clean Al(111), intact adsorbed Si2Cl6, surface concentration Γ = 0.91 nm⁻² | r2SCAN on r2SCAN+rVV10 geometries (remark: partly dissociated, with a bond stretched by over 18%; at best metastable, as a reacted form is lower) | post-adsorption work function φ: 4.87 eV
ordered Hf0.5Zr0.5O2 in #7, substitutional sulfur on the oxygen site (S_O), O position, neighbour shell 2 Hf + 1 Zr averaging 2.11 Å, spin moment 0 μB at q = +2, 1 μB at q = +1, metastable at q = +1 | HISS (remark: a lower electronic state was found; one charge is never the lowest (negative U); the carrier changes its orbital on the way; one vibration describes it poorly; from an extrapolated curve; such barriers missed their lab check, and real ones can be far lower) | classical barrier for electron capture at charge state +2 (configuration-coordinate diagram): 0.02 eV
Ru(acac)(CO) adsorbed on Al/Ru-terminated RuAl(110), acac: acetylacetonate | rev-vdW-DF2 (remark: this method missed its lab check) | energy of formation from Ru(s), CH4(g), H2O(g) and H2(g): 5.46 eV
sapphire (Al2O3), carbon–vacancy defect pair (C_Al–V_O), spin magnetic moments of 0 and 1 μB in charge states +3 and +2, respectively, metastable in charge state +3 | HISS (remark: one charge is never the lowest (negative U); such barriers missed their lab check, and real ones can be far lower) | Marcus electron-capture barrier, q = +3: 0.90 eV | ΔEb for hole capture, q = +2 (classical, from potential energy curves along the configuration coordinate): 0.25 eV | Marcus hole-capture barrier, q = +2: 0.19 eV
beta-Ga2O3, O vacancy, +2 charged defect at the 3-coordinated O site linking two Ga-centered octahedra | PBEsol (partly with r2SCAN force constants) + T-matrix (remark: not checked against measurements; the defect's scattering is probably a little low; a charged defect's resonance can depend on the cell's size; a lower structure may have been missed; this charge state may not be the stable one) | lowest frequency of resonant phonon scattering, identified from phase shifts, sharp or broad: 2.0 THz
clean In-adatom InN(0001)-(2×2) surface, reaction HCl(g) → Cl* + H* (dissociative adsorption; Cl goes to the In adatom and H to the In rest atom) at an adatom and the nearest rest atom (bare In and bare In), 1.30 nm² slab cell | HSE06-D3(BJ)//r2SCAN+rVV10 (remark: r2SCAN+rVV10 missed its lab check on barriers; a barrierless path may exist; its electronic state is in doubt; the path was followed in a higher electronic state) | reverse activation barrier Ea(rev): 1.77 eV
tetragonal (P42/nmc) phase of ZrO2 doped with Na on 6.25% of cation sites, with 4.69% of the O sites vacant for charge compensation, stress-free, Zr30Na2O61 SQS supercell, one configuration | DFT-HSE06 (remark: not checked against measurements; the tetragonal cell is distorted, and is tetragonal only on average) | direction-averaged optical permittivity: 4.52
amorphous phase of InGaZnO4 (3 K/ps quench), Zn atom (bonded to 4 O; 2.91 Å from the defect) (the lower in coupling of 2 such) at an O vacancy with one H 3.6 Å away (charge -1; as H on metal; the missing O was bonded to 2 In and 1 Zn; the metals nearest to the vacant site are Zn at 1.4 Å, Ga at 1.5 Å, In at 2.4 Å, Zn at 2.9 Å and Zn at 3.5 Å) | DFT-r2SCAN (remark: such values missed their lab check; a learned potential made the glass; metals trap two of the electrons, and in HSE06 such forms are almost never as stable as charge +1) | ⁶⁷Zn C_Q: 27.4 MHz | EFG asymmetry parameter η: 0.84
Ge DB backed by three Ge atoms near the Ge(001)/HfO2 interface, 0.7 Å into the Ge from interface 2, the lower (001) face of Ge against HfO2, total charge -1, reaction: Ge-H + H in a bond of the channel → bare Ge + H2 | r2SCAN + harmonic transition-state theory (remark: one path at one site in one model; the bonds that change differ from those named; only H's modes are counted; no tunnelling; not checked against measurements) | forward H/D kinetic isotope effect at 125 °C: 2.9 | forward H/D kinetic isotope effect at 400 °C: 2.0 | kH/kD for the reverse reaction at 125 °C: 3.2 | kH/kD for the reverse reaction at 400 °C: 2.5
low-cristobalite SiO2(101) (single-silanol coverage: 4.9 nm⁻²), band of the O-H stretch of weakly hydrogen-bonded OH bonded to Si (the higher in wavenumber of 2 such; 3 modes per cell) at the reacting site before the step O-HfCl3* + Me2NNH2 → O-HfCl2(NHNMe2)* + HCl (earlier: HfCl4 binds at O-H and loses Cl as HCl), lateral cell size 1.6 nm² | DFT-PBEsol (remark: not checked against measurements) | surface-normal component of the infrared intensity per cell: 140 km/mol
ordered AlSb$_{0.125}$As$_{0.875}$ in F$\bar{4}$3m, Bi dopant on an Al site, an ordered alloy, on the 16e site with 4 As neighbours at a mean 2.48 Å | r2SCAN with HSE06 band edges (remark: such peaks were too low in GaN) | peak photon energy emitted if electron capture by the +1 charge state is radiative: 0.77 eV
W diffusion in bulk hcp Ru | DFT-r2SCAN (remark: this method missed its lab check) | activation energy for diffusion (including any defect formation energy): 5.27 eV
SiH4 adsorbed on Si-terminated NiSi2(111) precovered with 15.6 Si per nm², 1.15 nm² cell | optB88-vdW//rev-vdW-DF2 (remark: the same calculation in rev-vdW-DF2 missed its lab check on clean surfaces) | adsorption energy E_ads (negative = bound): -0.22 eV | change in E_ads with respect to the pristine surface (positive = less strongly bound): 0.03 eV
the aqueous equilibrium [Ni(C6H5N3)(H2O)5]²⁺ + C6H5N3 ⇌ [Ni(C6H5N3)2(H2O)4]²⁺ + H2O, ligand, in any protonation state: benzotriazole | r2SCAN-D4/SMD//B3LYP-D4 with no outer waters (remark: the same calculation in ωB97M-V/SMD missed its lab check; the method's mean absolute error on like measurements is 10.1 log units) | log₁₀ K_bind (25 °C): 2.3
gas-phase dissociative ionization e⁻ + Si(OMe)3(dmp) → Si(OMe)2(dmp) + OCH3⁺ (rearranged) + 2 e⁻, dmp: 3-dimethylaminopropyl | ωB97M-V//ωB97X-D3(BJ) (remark: not checked against measurements) | reaction threshold energy from thermochemistry at 0 K: 12.32 eV
Mo(CO)6 on an initially clean (10-10) surface of AlN, adsorbed as the whole molecule, 1.08 per square nanometre | r2SCAN+rVV10 (remark: a bond of the surface opens) | shortest adsorbate–surface O–Al distance: 1.77 Å | shortest adsorbate–surface C–N distance: 1.35 Å | largest Δr(C–O) upon adsorption: 0.185 Å | largest Δr(Mo–C) upon adsorption: 0.170 Å
amorphous In-Ga-Zn oxide (In:Ga:Zn = 10:1:1), O atom (bonded to 3 In and 1 Zn; 3.37 Å from the defect) at an O vacancy holding one H (charge -1; as H on metal; the missing O was bonded to 3 In and 1 Zn; nearest metals In at 2.1 Å, In at 2.1 Å, Zn at 2.2 Å, In at 2.6 Å and Zn at 3.7 Å) | DFT-r2SCAN (remark: not checked against measurements; a learned potential made the glass; it may ionize in a larger cell; metals trap two of the electrons, and in HSE06 such forms are almost never as stable as charge +1; without the cell's charged background, about 0.2 eV higher per unit of positive charge; with the core hole its sign may differ) | ΔEB(O 1s, initial state) with respect to the pristine-film O average: -0.05 eV | initial-state oxygen 1s core-electron binding energy minus that of the same atom without the defect: -0.28 eV
solid La(C13H28N3)3 (C13H28N3 has SMILES CC(C)N=C([N-]C(C)C)N(C(C)C)C(C)C), P21/c molecular solid, 4 f.u. in each primitive cell, hypothetical packing borrowed from the analogous cerium compound | r2SCAN+rVV10//rev-vdW-DF2 (remark: the same calculation in rev-vdW-DF2 missed its lab check on differences between like compounds) | energy of sublimation in the static-lattice approximation: 191.7 kJ mol⁻¹ | approximate solid-to-gas enthalpy change at 298 K (static energy change − 2RT): 186.7 kJ mol⁻¹
F added to a regular Ge-Ge bond near the nitridated GeO2/Ge(001) interface, distance from interface 2 into the Ge: 1.1 Å | DFT-r2SCAN (remark: one site in one model; one charge is only metastable; the passivant doesn't stay bonded at the defect; the same calculation in HSE06 missed its lab check) | thermodynamic transition level ε(0/-1) relative to the Ge valence band maximum: -0.20 eV
CuAu-I ordered InGaAs2 in P-4m2, Be on Ga's site next to S on As's site, In and Ga in alternate (001) planes (the real alloy is mostly random), charge 0, Cs symmetry, local vibrational mode: the highest of 3 | RPBE at r2SCAN's lattice | vibrational wavenumber in the harmonic approximation using a cell with 64 sites and a single k point: 438 1/cm
wurtzite-phase Zn0.67Mg0.33O (0001) layer between two grounded Mo-terminated MoN (0001) contacts, 8 cation planes thick, ordered alloy with zigzag chains of the rarer cation, NiAs-type MoN strained to fit the film, single domain, planes counted from the interface that the polarization points away from | r2SCAN+rVV10 (remark: not checked against measurements; an interface reacted) | local cation–anion polar displacement normal to the interface at cation plane 7: 0.54 Å | local cation–anion polar displacement normal to the interface at cation plane 8: 0.48 Å
indium zinc oxide (amorphous, 2 In per 1 Zn), O atom (bonded to 3 In; 3.39 Å from the defect) at an O vacancy holding two H (charge 0; as two H on metals; the missing O was bonded to 4 In; nearest metals In at 1.9 Å, In at 2.1 Å, In at 2.4 Å, In at 2.6 Å and In at 3.4 Å) | DFT-r2SCAN (remark: not checked against measurements; a learned potential made the glass; with the core hole its sign may differ) | ΔEB(O 1s, initial state) with respect to the pristine-film O average: 0.16 eV | initial-state oxygen 1s core-electron binding energy minus that of the same atom without the defect: 0.06 eV
CoSi2(111) with Si–Co–Si trilayer termination and 24.6 O atoms nm⁻² adsorbed on the initially clean surface, reaction O(g) → O(surface), lateral cell area of 1.10 nm² | rev-vdW-DF2//r2SCAN+rVV10 (remark: not checked against measurements; a rebuilt layer, which a real surface needn't reach; the slab may be too thin) | mean differential reaction energy over the range from zero to this coverage: -7.04 eV
GaN(10-10), with one F on each top Ga and one H on each top N, etch step *NH + HI(g) → I (on 1 Ga) + *NH-H (HI splitting its H-I bond), 0.99 nm² cell | r2SCAN+rVV10 | E_HOMO − E_vac of the slab before reaction: -8.09 eV | vacuum-referenced lowest unoccupied eigenvalue of the slab prior to the step: -5.20 eV | dipole change Δμ per cell along the outward surface normal (TS minus starting surface): -0.07 e Å